Computed values

compound	case	functional	remark	result
alpha-Ga2O3	platinum in an interstitial position	DD-RSH-CAM	a lower state may be missing; spin-orbit coupling matters here, and is left out; less sure for a partly filled d or f shell; a charge may not be stable; the host's gap may be too wide; this method missed its lab check	triple donor level (3+/2+) above E_v 3.50 eV; triple donor level (3+/2+) below E_c 2.39 eV
α-Al2O3(0001) hydroxylated to 15.3 bridge-bonded OH per nm²	ordered monolayer of the aminosilane C10H12F5NSi (O-H* + R-SiMe2(NMe2) → O-SiMe2R* + HNMe2, R = pentafluorophenyl), 2.04 molecules per nm², 2 per cell	rev-vdW-DF2	this kind of calculation missed its lab check	d_SAM (top uncoated-surface atom to top adsorbate atom, excl. H) 5.7 Å
a-InGaZnO (In:Ga:Zn = 1:3:6)	O atom (neighbours Ga at 1.90 Å (which has 4 O), Zn at 1.97 Å (4 O), Zn at 2.02 Å (4 O), Zn at 2.09 Å (4 O); 1.88 Å from the defect) at an O vacancy (charge +2; the missing O was bonded to 1 Ga and 2 Zn; nearest metals Zn at 1.8 Å, Ga at 2.4 Å, Zn at 2.5 Å, Zn at 2.7 Å and Ga at 2.8 Å), 1 eV broadening, energy scale calibrated to ZnO's measured peak	r2SCAN with a full core hole	not checked against measurements; a learned potential made the glass; includes a lasting rearrangement of the glass	absolute height of the 1st of 2 peaks in the oxygen K-edge absorption spectrum 1.32 Mb; X-ray absorption cross-section σ at the 2nd of 2 O K-edge peaks 0.66 Mb
reaction Ir(hfac)(CO)2* → Ir(CO)2* + hfac* on Ir(111) precovered with 4.3 C2H5 per nm²	1.61 nm² cell, hfac: hexafluoroacetylacetonate	rev-vdW-DF2	the barrier may be too high, as the path starts above the reactants' lowest state	breaking Ir-O bond distance at the TS 2.49 Å; abs(ν_imag) at the TS, rigid slab 45 cm⁻¹; net charge on the adsorbate at the saddle point (Bader partitioning) -0.68 e; ZPVE correction to the forward barrier height -0.04 eV
Hf(MeCp)2Me(OMe) adsorbed on bare β-Mo2N(001)	coverage 0.69 per nm², intact	r2SCAN+rVV10	partly dissociated, with a bond stretched by over 18%; the surface is metastable, as it has a lower form	Bader net charge on the adsorbed molecule or its fragments -1.17 e; work function shift upon adsorption -0.57 eV
clean InAs(111)B(2×2) slab	reaction Ga(CH3)3(g) → Ga(CH3)2* + CH3* (dissociative adsorption) at two atoms of one trimer (bare As and bare As), 1.92 nm² cell	r2SCAN+rVV10	not checked against measurements	precursor-state adsorption energy before reaction (negative = bound) -0.64 eV; reaction energy relative to the separated reactants, product at the best site found -1.11 eV
reaction Zr(N(CH3)2)3(Cp)* → Zr(cyclo[CCHCHCHCH])(N(CH3)2)3* + H* on Si-terminated ZrSi2(021) (axes c < a < b)	-	r2SCAN+rVV10//rev-vdW-DF2	this method puts whole depositions too far uphill	reaction energy for separately adsorbed reactants and products -1.29 eV
nickel adatom on free-standing monolayer hexagonal BN	-	HSE	the spin is unsure; such sites, shapes and spins missed their lab check	net magnetic moment from spin at q = 0 2 μB